First-principles data

- ScIrCoSi (#216): PET-OMat-S (machine-learned potential) (remark: without LO-TO splitting) highest-frequency Γ mode without LO–TO splitting 313 1/cm
- KClF6 (#166), under biaxial strain of +1.6% in the (11-20) plane, other dimensions fixed: DFT-r2SCAN calculated bandgap energy 3.31 eV
- C10H10I4N2Pt (C2/m): HISS (remark: doubtful) harmonic mean of the directional hole effective masses 1.228 m_0
- La3Cu3Bi4 (#220): MACE-MPA-0 (machine-learned potential) cell volume per atom 25.9 Å3/atom
- Fe2Ga2Se5 (P-3m1): rVV10 (remark: not the ground state) electronic density of states near the Fermi level (within about 0.2 eV) 1.007 states/eV per atom, spin polarisation in the vicinity of the Fermi level -62.18 %, highest spin moment of any atom 2.955 μ_B
- W2HfS5Te (#156): rVV10 enthalpy of formation -0.86 eV per atom
- SnTaPt2Se8 (#10): rVV10 K0 39 GPa
- CaAg2AlSe4 (#23): DFT (LDA) electronic density of states near the Fermi level (within about 0.2 eV) 0.312 states/eV per atom
- In5AlP5Sb (#156): PBEsol+D3(BJ) (remark: doubtful: it includes the strain energy of another functional's geometry) enthalpy of formation -0.11 eV per atom
- Sr2ZnGa (R3m): PET-OMat-S (machine-learned potential) lowest zone-center optical phonon frequency (negative if imaginary) 66.78 1/cm
- Ag4Hg2SiGeSe4Te4 (#5): M06-2X calculated minimum direct band gap 3.492 eV
- L12 Ni3Fe (Pm-3m), +1.5% biaxial strain in the (111) plane: MACE-MPA-0 (machine-learned potential) E(ε) − E(0) 6.345 meV per atom, average in-plane stress (σxx + σyy)/2 (tensile > 0) 5.858 GPa
- MgZn3Se4 (P-43m): DFT-PBEsol lowest zone-center optical phonon frequency (negative if imaginary) 67.90 1/cm, mean electronic dielectric constant ε∞ 6.649, direction-averaged n(0) 2.579, refractive index difference ne − no 0.000
- Sr2CuMnO3Se (P4/nmm): MACE-MPA-0 (machine-learned potential) lowest zone-center optical phonon frequency (negative if imaginary) 21.90 1/cm
- VHf2SeS5 (Cm), at 3 GPa: PBEsol+DMFT largest paramagnetic-state d-shell local moment at long times 1.125 μ_B, largest instantaneous d-electron local moment 1.977 μ_B, quasiparticle mass renormalization 1.993
- CeAu2Ga2 (#139): DFT-r2SCAN cell volume per atom 20.3 Å3/atom
- PtNiSi2 (#6), (001) biaxial strain, ε = -0.8%: DFT-PBEsol cell volume per atom 13.3 Å3/atom
- TiCoNi2 (#123): r²SCAN+SOC magnetic moment 0.20 μB/atom
- Mn3S2Se (#186): PET-OMat-S (machine-learned potential) lowest zone-center optical phonon frequency (negative if imaginary) 31.18 1/cm
- LaIrSbO6 (P312), -4.5% biaxial strain in the (0001) plane: SCAN reflectance R at λ = 589 nm 15.26 %, n(589 nm) 2.282, extinction coefficient κ (λ = 589 nm) 0.023, n(193 nm) 2.677, extinction coefficient κ (λ = 193 nm) 1.077
- Ta3Ti2W3 (Immm), +0.8% uniaxial strain along [001]: DFT-r2SCAN lattice constant a 3.224 Å, lattice parameter b 4.526 Å, unit-cell edge length c 18.52 Å, density 14.62 g cm⁻³, avg. NN distance rNN 2.734 Å, shortest W nearest-neighbour distance 2.690 Å
- SbGaO2Se (#99), (001) biaxial strain, ε = +0.75%: r²SCAN0 calculated bandgap energy 2.36 eV
- CoIrAgAl3 (#139): DFT-r2SCAN (remark: doubtful) unit-cell edge length c 20.33 Å
- Hf6InBi (#200): PET-MAD-S 1.6 (machine-learned potential) lowest zone-center optical phonon frequency (negative if imaginary) 58.03 1/cm
- CuGa4AlTe8 (P-42m), -3% uniaxial strain along [001]: Hartree-Fock calculated bandgap energy 6.27 eV
- MgZrPdHg (#216): PET-OMat-S (machine-learned potential) K0 100 GPa
- NaHCl2 (#58), uniaxial [010] strain of +1.5%: DFT (LDA) calculated minimum direct band gap 5.157 eV
- MgCd3S2Se2 (#160): DFT-r2SCAN harmonic mean of the directional hole effective masses 0.382 m_0, polycrystalline shear modulus in the Voigt-Reuss-Hill approximation 16.77 GPa, Young's modulus (Voigt–Reuss–Hill average) 45.70 GPa, C11 82.77 GPa, C12 43.49 GPa
- Li4RhO4 (#87): DFT-HSE06 enthalpy of formation -1.54 eV per atom
- Co6LiZnGa4 (#139), (100) biaxial strain, ε = -0.5%: DFT-HSE06 cell volume per atom 11.3 Å3/atom
- BaMg2Au2 (#139), uniaxial [001] strain of +1.5%: DFT (LDA) electronic density of states near the Fermi level (within about 0.2 eV) 0.457 states/eV per atom, E(ε) − E(0) 0.924 meV per atom, uniaxial normal stress (compression negative) 0.856 GPa
- Sr2LiAgIn4Sn2 (#38): TM electronic density of states near the Fermi level (within about 0.2 eV) 0.213 states/eV per atom